Calculated properties

Q: What does HSE06@PBE give for MgZn3Se4 in Cm?
A: The computed band gap is 2.54 eV.